Computed values

crystal	symmetry	system	theory	remark	result
BaIrCuGa	R3m	-	DFT (r2SCAN)	metallic, and in good metals electrons carry most of the heat	K/μ 3.08; longitudinal wave speed cL 3.51 km/s; transverse sound velocity 1.67 km/s; vm 1.88 km/s; Debye temp. 197 K; minimum lattice thermal conductivity κ_min 0.47 W m-1 K-1
Cs3PdF6	P4/mnc	-	DFT (r2SCAN)	-	hole effective mass mh* in the (001) plane 42 m_e
Mg2Pd6P	Immm	-	DFT (r2SCAN)	-	average Bader volume of Mg 6.2 Å^3; average Bader volume of Pd 20.1 Å^3; average Bader volume of P 10.8 Å^3
NbCu	Cmcm	-	DFT (r2SCAN)	-	stiffness matrix element C11 301 GPa; stiffness matrix element C12 108 GPa; stiffness matrix element C13 144 GPa; stiffness matrix element C22 255 GPa; stiffness matrix element C23 130 GPa; stiffness matrix element C33 247 GPa
Ti2AlB6	P6/mmm	-	DFT (r2SCAN)	-	(ρλ)_max (worst transport axis) 20.4 ×10⁻¹⁶ Ω m²
BaMgGaSn2	I-4m2	-	DFT (r2SCAN)	-	average volume per atom 28.6 A^3/atom
Y2Ni3Ge	P6_3/mmc	-	DFT (r2SCAN)	-	shortest Ni–Ge distance 2.53 Å; shortest Y–Ni distance 2.92 Å
MnFe3Sn2(PO4)6	R3	119Sn Mössbauer spectrum	DFT (r2SCAN)	-	average isomer shift relative to CaSnO3 or SnO2 -0.02 mm/s